Computed values

Formula, Case, Functional, Remark, Result
Si vacancy near the relaxed Si0.5Ge0.5(001)/SiO2 interface, "8.9 Å deep in Si0.5Ge0.5 from interface 2, site coordinated by 2 Ge and 2 Si", DFT-HSE06, one site in one model, total spin moment in charge state -2 0.00 μ_B; R_min(Si-Si) across the vacancy (charge -2) 2.52 angstrom
near-interface V_O–S defect in the a-Al2O3/β-Ga2O3(-201) stack, distance into β-Ga2O3 from interface 1: 1.1 Å, DFT-HSE06, one site in one model, "total spin moment in charge state +1 1 μ_B; nearest-neighbor distance of the S atom, to Ga, charge state +1 2.218 angstrom; IAO partial charge on S (charge state +1) 0.13 e; largest atomic Hirshfeld spin population, on S, charge state +1 0.63 μ_B"
N on Ge's site with added H near the interface of pseudomorphic Si0.5Ge0.5 on Si(001), at a depth of 3.1 Å in the Si0.5Ge0.5 from interface 1, DFT-HSE06, one site in one model; the passivant doesn't stay bonded at the defect, total spin moment in charge state 0 0.00 μ_B
O vacancy with added 2 H near the interface of SiO2 on relaxed Si0.25Ge0.75(001), 0.0 Å from interface 1 on the amorphous SiO2 side, DFT-HSE06, one site in one model; the passivant doesn't stay bonded at the defect, "total spin moment in charge state +1 1 μ_B; largest atomic Hirshfeld spin population, on Si, charge state +1 0.54 μ_B"
near-interfacial O vacancy in the am-Al2O3/SnO(001) heterostructure, "2.8 Å into the SnO from interface 2, site bonded to 4 Sn", HSE06+D3(BJ), one site in one model, total spin moment in charge state 0 0.00 μ_B; R_min(Sn-Sn) across the vacancy (charge 0) 3.27 angstrom
near-interface C_O plus F in an a-HfO2/a-InGaZnO4 stack, 3.1 Å from interface 1 on the amorphous InGaZnO4 side, DFT-HSE06, one site in one model, total spin moment in charge state +3 0.00 μ_B
interstitial O near the interface of SiO2 on the polar faces of 4H-SiC, "2.0 Å into the amorphous SiO2 from interface 2, the C face, (000-1), of 4H-SiC against SiO2, bonded to 1 O + 1 Si at charge 0, bonded to 2 Si at charge -2", DFT-HSE06, one site in one model; its rebonding leaves an atom further out short of a bond; its depth differs with its charge, "total spin moment in charge state -2 0.00 μ_B; nearest-neighbor distance of the O atom, to Si, charge state -2 1.578 angstrom; IAO partial charge on O (charge state -2) -0.94 e"
As dangling bond (backed by two Ga and one As) with added F near the interface of Al2O3 on As-terminated GaAs(001), "in GaAs, 1.2 Å from the lower As-terminated GaAs(001)/Al2O3 interface (no. 2)", DFT-HSE06, one site in one model; the passivant doesn't stay bonded at the defect; the defect moves or rebonds away from this site, "total spin moment in charge state -1 1 μ_B; nearest-neighbor distance of the F atom, to Al, charge state -1 1.787 angstrom; IAO partial charge on F (charge state -1) -0.51 e; largest atomic Hirshfeld spin population, on As, charge state -1 0.57 μ_B"
near-interface oxygen vacancy in a-La2O3/a-SiO2, "d = 4.9 Å from interface 2 into a-La2O3, local coordination 4 × La", DFT-HSE06, one site in one model, "total spin moment in charge state +1 1 μ_B; R_min(La-La) across the vacancy (charge +1) 3.71 angstrom; largest atomic Hirshfeld spin population, on La, charge state +1 0.26 μ_B"
P on Si's site with added H near the interface of HfO2/SiO2 on Si(001), "top interface SiO2/Si(001), no. 1, 7.2 Å on the Si side", DFT-HSE06, one site in one model; the passivant doesn't stay bonded at the defect, total spin moment in charge state 0 0.00 μ_B
regular Si-Si bond with added NH near the interface of SiO2 on Si(001), 0.2 Å from interface 2 on the amorphous SiO2 side, DFT-HSE06, one site in one model, total spin moment in charge state 0 0.00 μ_B
a Si vacancy near the interface of SiO2 on Si0.75Ge0.25(110) strained to Si, "6.5 Å into the Si0.75Ge0.25 from interface 2, at a site bonded to 2 Ge + 2 Si", DFT-HSE06, one site in one model, "total spin moment in charge state -1 1 μ_B; shortest distance between neighbouring atoms across the vacancy, Si-Ge, charge state -1 2.81 angstrom; largest atomic Hirshfeld spin population, on Si, charge state -1 0.28 μ_B"
"O-vacancy complex with 2 N in place of 2 neighboring O, near the interface between amorphous HfO2 and the amorphous Al2O3 beneath it", 0.1 Å from interface 1 on the amorphous Al2O3 side, DFT-HSE06, one site in one model, "total spin moment in charge state +5 1 μ_B; largest atomic Hirshfeld spin population, on N, charge state +5 0.63 μ_B"
interstitial H near the interfaces of the Si(001)/SiO2/ZrO2 stack, "first SiO2/ZrO2 interface (no. 2), 2.1 Å into the amorphous SiO2, 1 O bonding in the +1 charge state, 1 Zr bonding in the -1 charge state", DFT-HSE06, one site in one model, "total spin moment in charge state +1 0.00 μ_B; nearest-neighbor distance of the H atom, to O, charge state +1 0.970 angstrom; IAO partial charge on H (charge state +1) 0.41 e"
one O atom on free-standing monolayer h-BN with a Stone-Wales defect, "the relaxed defect's two sides differ, and one is called the upper, at its deepest site", r2SCAN+rVV10, bonds of the sheet break open; new bonds form within the sheet; the atom heals the defect, net magnetic moment 0.00 μ_B
one S atom on free-standing graphene with a Stone-Wales defect, translocation transition state, r2SCAN+rVV10, bonds of the sheet break open; the atom heals the defect, "net magnetic moment 0.00 μ_B; magnitude of the largest atomic moment opposing the main one, in its PAW sphere 0.43 μ_B; largest local magnetic moment (magnitude, within the PAW sphere) 0.51 μ_B"
one H guest atom on free-standing monolayer 1H-MoS2 with a top-and-bottom pair of V_S (closest possible), translocation transition state, rev-vdW-DF2 on r2SCAN+rVV10 geometries, -, net magnetic moment 1 μ_B
As_Ga defect in a free-standing GaS monolayer, -, DFT-HSE06, "such sites, shapes and spins missed their lab check", total magnetic moment (spin only) in charge state -2 0.0 μ_B; nearest-neighbor distance of the As atom (to S) in the -2 charge state 2.31 angstrom; Bader charge on As (q = -2) -0.20 e
interstitial O near the Ge(001)/GeO2 interface, "1.2 Å into Ge from interface 1, 2 Ge bonds at q = 0, 2 Ge bonds at q = -2", DFT-HSE06, one site in one model; the defect moves or rebonds away from this site, "total spin moment in charge state 0 0.00 μ_B; nearest-neighbor distance of the O atom, to Ge, charge state 0 1.757 angstrom; IAO partial charge on O (charge state 0) -0.85 e"
oxygen interstitial close to the amorphous Al2O3/amorphous InGaZn4O7 interface, "interface 1, depth 6.7 Å (a-InGaZn4O7), coordinated by 2 O at charge +2 and by 1 Ga, 1 In, 2 Zn at charge -2", DFT-HSE06, one site in one model, "total spin moment in charge state +2 0.00 μ_B; d(O–O), shortest bond of the O atom, q = +2 1.410 angstrom; IAO partial charge on O (charge state +2) -0.03 e"
an In vacancy near the interface of pseudomorphic In0.5Ga0.5As on InP(001), "0.8 Å into the InP from interface 1, at a site bonded to 2 As + 2 P", DFT-HSE06, one site in one model; a broken-symmetry spin state, "total spin moment in charge state -1 0.00 μ_B; R_min(P-P) across the vacancy (charge -1) 3.66 angstrom; largest atomic Hirshfeld spin population, on As, charge state -1 0.54 μ_B"
V_N–O pair near the Si3N4/Al0.25Ga0.75N heterointerface on the polar faces, "3.9 Å from interface 1 on the Al0.25Ga0.75N side, metal-face Al0.25Ga0.75N(0001) in contact with Si3N4", DFT-HSE06, one site in one model, "total spin moment in charge state 0 1 μ_B; nearest-neighbor distance of the O atom, to Ga, charge state 0 1.886 angstrom; IAO partial charge on O (charge state 0) -0.73 e; largest atomic Hirshfeld spin population, on Ga, charge state 0 0.31 μ_B"
oxygen-vacancy–hydrogen complex near the interface of an amorphous ZrO2 film on amorphous Al2O3, 0.1 Å from interface 1 on the amorphous Al2O3 side, DFT-HSE06, one site in one model; the passivant doesn't stay bonded at the defect; its depth differs with its charge, "total spin moment in charge state +3 0.00 μ_B; nearest-neighbor distance of the H atom, to O, charge state +3 0.992 angstrom; IAO partial charge on H (charge state +3) 0.38 e"
O-vacancy–H complex near the interface of Hf0.5Zr0.5O2 on SiO2 on Si(001), "0.1 Å into the amorphous SiO2 from interface 2, the first interface of SiO2 with Hf0.5Zr0.5O2", DFT-HSE06, one site in one model, "total spin moment in charge state +1 0.00 μ_B; nearest-neighbor distance of the H atom, to Zr, charge state +1 1.972 angstrom; IAO partial charge on H (charge state +1) -0.34 e"
V_O + Cl near the interface of amorphous HfO2 on single-layer WSe2, 2.0 Å from interface 1 on the amorphous HfO2 side, HSE06+D3(BJ), one site in one model, "total spin moment in charge state +1 0.00 μ_B; nearest-neighbor distance of the Cl atom, to Hf, charge state +1 2.558 angstrom; IAO partial charge on Cl (charge state +1) -0.29 e"
an N dangling bond (backed by three Ga) with added OH near the interface of Si3N4 on the polar faces of GaN, "1.0 Å into the GaN from interface 2, the N face, (000-1), of GaN against Si3N4", DFT-HSE06, one site in one model; its depth differs with its charge, total spin moment in charge state 0 0.00 μ_B
near-interface H interstitial in the o-Hf0.5Zr0.5O2(100)/a-Al2O3 stack, "0.9 Å into the orthorhombic Hf0.5Zr0.5O2 from interface 2, bonded to 1 O at charge +1, bonded to 1 Al + 1 Hf + 1 Zr at charge -1", DFT-HSE06, one site in one model, "total spin moment in charge state -1 0.00 μ_B; nearest-neighbor distance of the H atom, to Al, charge state -1 1.765 angstrom; IAO partial charge on H (charge state -1) -0.29 e"
one F atom on free-standing monolayer 1H-MoS2 with one S vacancy in the upper face, where it lands from below, rev-vdW-DF2 on r2SCAN+rVV10 geometries, -, net magnetic moment 1 μ_B
"vacant As site close to the coherent, pseudomorphic In0.5Ga0.5P/GaAs(001) interface", "2.1 Å into the GaAs from interface 1, site bonded to 4 Ga", DFT-HSE06, one site in one model, "total spin moment in charge state +2 1 μ_B; R_min(Ga-Ga) across the vacancy (charge +2) 4.29 angstrom; largest atomic Hirshfeld spin population, on Ga, charge state +2 0.21 μ_B"
F-decorated V_O near the interface between the (001) face of monoclinic HfO2 and amorphous SiO2, "z = 2.5 Å into m-HfO2, with z = 0 at interface 1", DFT-HSE06, one site in one model, "total spin moment in charge state +1 0.00 μ_B; nearest-neighbor distance of the F atom, to Hf, charge state +1 2.122 angstrom; IAO partial charge on F (charge state +1) -0.47 e"
C dangling bond (backed by three Si) with added OH near the interface of Al2O3 on 4H-SiC(0001), "at a depth of 1.1 Å in 4H-SiC, measured from interface 2 between its C face (000-1) and Al2O3", DFT-HSE06, one site in one model; the passivant also bonds to other atoms; the passivant doesn't stay bonded at the defect; the defect moves or rebonds away from this site; its depth differs with its charge, total spin moment in charge state +2 0.00 μ_B
near-interface N_O plus H in an a-HfO2/a-In3GaZn2O8 stack, 0.5 Å from interface 1 on the amorphous In3GaZn2O8 side, DFT-HSE06, one site in one model; the passivant doesn't stay bonded at the defect, "total spin moment in charge state +4 2 μ_B; largest atomic Hirshfeld spin population, on N, charge state +4 1.27 μ_B"